With G0W0@PBEsol, we obtain for Ru3OsSi4 (Im-3m) (start: PBEsol) a quasiparticle weight Z at the Fermi level by G0W0 from PBEsol of 0.74, a narrowing of the bands at the Fermi level by G0W0 from PBEsol of -12 % and an occupied bandwidth by G0W0 from PBEsol of 13.75 eV.